First-principles data

crystal & system & method & remark & relative energy of the parent bulk polymorph, referenced to bulk monoclinic P21/c [meV per cation] \\
\hline
vacuum-separated HfO$_2$ (101) slab containing 8 cation planes and constructed from the tetragonal structure (space group P42/nmc) & hkl for a 3.6 × 3.6 × 5.2 Å cell, adsorbate-free, in-plane cell optimized, areas quoted as cleaved & one-shot HSE06 on r2SCAN+rVV10 orbitals and geometries & not checked against measurements & 155.5 \\
unsupported 2-cation-layer (111) slab cleaved from ferroelectric o-ZrO$_2$ (Pca21) & polar axis ∥ c, bare, relaxed in-plane cell, as-cut areas, +/− faces defined by as-cut P & one-shot HSE06 on r2SCAN+rVV10 orbitals and geometries & not checked against measurements & 62.4 \\
unsupported 8-cation-layer (001) slab cleaved from ferroelectric o-Hf$_{0.5}$Zr$_{0.5}$O$_2$ (Pca21) & clean slab, polar axis along c, alternating Hf/Zr layers, in-plane lattice constants optimized, areas and face polarity labels taken from the as-cut slab & LDA on r2SCAN+rVV10 geometries & not checked against measurements & 43.9 \\